Computed values

| Formula | Space group | Case | Functional | Remark | Result |
|---|---|---|---|---|---|
| SrBaTe2 | R-3m | -1.5% uniaxial strain along [11-20] | PBEsol | - | strain energy 1.082 meV per atom; uniaxial stress (tension positive) -0.594 GPa |
| AlInMg6 | P4/mmm | - | optB88-vdW | doubtful: the k-mesh, or the interpolation on it, may be too coarse | density of states within about 0.2 eV of the Fermi energy 0.398 states/eV per atom |